Compound	System	Method	Remark	Result
hydrogen interstitial defect in a-In-Si-O, In/Si = 14/1	152-atom model no. 1	r2SCAN	a learned potential made the glass; the activation energy is too high, to judge by measurements on In-Ga-Zn oxides	minimax barrier for long-range diffusion starting at the lowest-energy site, charge state +1 1.29 eV
hydrogen interstitial defect in a-Sn-Zn-O, Sn/Zn = 1/2	154-atom model no. 2	DD-PBE0	a learned potential made the glass; the activation energy is too high, to judge by measurements on In-Ga-Zn oxides	minimax barrier for long-range diffusion starting at the lowest-energy site, charge state +1 1.38 eV
an O vacancy in amorphous In-Ga-Zn oxide (In:Ga:Zn = 3:1:1)	168-atom sample no. 7	r2SCAN	a learned potential made the glass; not checked against measurements; corrected for the glass's own relaxation	minimax barrier for long-range diffusion starting at the lowest-energy site, charge state +2 1.18 eV